Calculated properties

| Crystal | Space group | Theory | Remark | Energy of formation [eV per atom] |
|---|---|---|---|---|
| monoclinic Ca2BiSbO6 | No. 12 | GGA-PBEsol | - | -2.10 |
| triclinic Cu2Al2TeSeS2 | No. 1 | vdW-DF-cx | doubtful: it includes the strain energy of another functional's geometry | -0.64 |
| tetragonal BeCdGe2P4 | No. 82 | r2SCAN+D3(BJ) | doubtful: it includes the strain energy of another functional's geometry | -0.20 |
| orthorhombic V5Sn | No. 65 | GGA-PBEsol | - | -0.05 |
| cubic trimolybdenum phosphide | No. 223 | LDA | - | -0.19 |
| trigonal SnB2O3Cl2 | No. 157 | HSE | doubtful: it includes the strain energy of another functional's geometry | -1.59 |
| orthorhombic TaZr2TiN2 | No. 38 | SevenNet-0 (machine-learned potential) | - | -1.15 |
| rhombohedral PdNiSi4 | No. 166 | TPSS | - | -0.22 |
| Heusler MgPd2In | - | LAK | - | -0.62 |
| tetragonal Mg4ZnO5 | No. 87 | WC | - | -2.61 |
| rhombohedral Cs2AgBr | No. 160 | r²SCAN | - | -0.96 |
| hexagonal RbSrCO3F | No. 187 | r²SCAN | - | -2.63 |
| monoclinic Cd7S4TeSe2 | No. 8 | r²SCAN | - | -0.76 |
| tetragonal CrPt | No. 123 | GGA-PBEsol | not the ground state | -0.14 |
| cubic NiCuZnAl | No. 216 | r2SCAN+rVV10 | - | -0.33 |
| CsRbPtH2 | R3m | TM | - | -0.21 |